At the hybrid DFT (HSE06) level, substitutional chromium on the lanthanum site (Cr_La) in hexagonal La2O3 (P-3m1) (charge -1, spin 2, about C1 symmetry) shows a total net spin on chromium atoms of 3.73 electrons, a total net spin on lanthanum atoms of 0.05 electrons and a total net spin on oxygen atoms of 0.22 electrons.